Simulation summary

| compound | symmetry | system | functional | remark | result |
|---|---|---|---|---|---|
| Cu2Ga2TeSe3 | C2, #5 | (110) surface, outermost layer Te, subsurface Ga and, on the other side, outermost layer Cu, subsurface Se | r²SCAN | - | average surface energy 0.44 J/m2; mean direction-averaged surface stress (tensile positive) 0.2 N/m |
| SiC | - | O(i) migration, 3C, neutral | CCSD(T) embedded in RPA+ | r2SCAN's barrier changed by +0.33 eV from the smaller supercell to the larger, so it may not be converged in the cell's size; r2SCAN's value in the smaller cell, where this and the later corrections are taken, differs from the larger cell's by 0.26 eV; this method missed its lab check | energy barrier for migration in three dimensions 2.90 eV |
| Li3NbO4 | I-43m | (310) surface, ending in LiO (out of Li3NbO4) over half a plane of Li4O4, Li2NbO3 (out of Li3NbO4) and Li2NbO3, from the bulk band edges | HSE06 | - | IP 7.29 eV |
| PdS2O7 | P21/c, #14 | (100) surface, outermost layer Pd, subsurface half a plane of O and O, from the bulk band edges | HSE06 | - | electron affinity (EA) 5.31 eV |
| CdBeS2 | I-42d, #122 | F(S) defect | r²SCAN with HSE06 band edges | further charges may be stable | (+1/-1) transition level above the valence band 2.25 eV; (+1/-1) transition level below the conduction band 1.27 eV |
| Na2SiO2(OH)2·4H2O | P-1, #2 | Na(i) defect, in the growth limit that most favours this defect | r²SCAN+rVV10 with HSE06 band edges | further charges may be stable | midgap formation energy 0.77 eV |
| Ni2ZnGe | Fm-3m, #225 | (100) surface, outermost layer half a plane of Ni, subsurface ZnGe | r²SCAN | - | Ni surface-atom displacement along the outward normal, referenced to the slab center -0.33 angstrom |
| wurtzite GaN | P63mc | P on N's site next to interstitial Ga | HSE06 | - | (+3/+1) transition level above the valence band 1.97 eV; (+3/+1) transition level below the conduction band 1.22 eV |
| Ag2Ti4O9 | C2/m, #12 | Va(O) defect, Wyckoff 4i, x = 0.48, y = 0, z = 0.14, at equilibrium with the decomposition phases | r²SCAN with HSE06 band edges | - | midgap formation energy 3.34 eV |
| α-quartz GeO2 | - | N(O)–Al(Ge) | r²SCAN | Al_Ge–N_O(+2) has rearranged away from the named sites; the host may rearrange around Al_Ge–N_O(+2); the host may rearrange around N_O(+2) | binding energy of the complex ((Al(Ge)-N(O))[+2] formed from Al(Ge)[0] + N(O)[+2], positive = bound) 1.79 eV |
| SrIr2P2 | P3221, #154 | (10-11) surface, outermost layer half a plane of Ir, subsurface P, Ir and P, from the bulk band edges | HSE06 | - | IP 4.30 eV |
| Ge₂TeSe | R3m, #160 | neodymium-on-germanium substitution, site 3a at 0 0 0.17, in the growth that favours it most | r²SCAN+rVV10 with HSE06 band edges | further charges may be stable | ΔEf(q = +1) with the Fermi energy at the VBM 1.60 eV; ΔEf(q = -1) with the Fermi energy at the VBM 1.79 eV; ΔEf(q = -3) with the Fermi energy at the VBM 2.27 eV |
| CsHoCdTe3 | Cmcm | Cd vacancy, in the growth that favours it most | r²SCAN+rVV10 with HSE06 band edges | - | midgap formation energy 0.20 eV |
| DyNbO4 | I41/a | interstitial Nb | DD-RSH-CAM | 4f levels left out | (+1/0) donor level above the valence band 5.04 eV; (+1/0) donor level below the conduction band 1.58 eV; (0/-1) acceptor level above the valence band 5.29 eV; (0/-1) acceptor level below the conduction band 1.33 eV |
| TiSiO4 | F-43m, #216 | (100) surface, outermost layer half a plane of O, subsurface Si, from the bulk band edges | r²SCAN | - | electron affinity (EA) 3.59 eV |
| Ca6SnO8 | Fm-3m, #225 | hole self-trapping | r²SCAN | - | stabilisation energy of the self-trapped state 0.58 eV; height of the level above the top of the valence band 1.72 eV; distortion energy E_dist 1.14 eV |